Computed values

When CsNa2BO3 (Pmmn) is calculated with r2SCAN meta-GGA, the a-axis hole effective mass is 1.4 mₑ, the hole effective mass along [001] is 12 mₑ and the hole effective mass along [010] is 21 mₑ.
When C4H4O2 (P21) is calculated with r2SCAN+rVV10, the hole effective mass along [010] is 1.8 mₑ, the mh* at 9° from [10−1] is 4.1 mₑ and the mh* at 30° from [101] is 27 mₑ.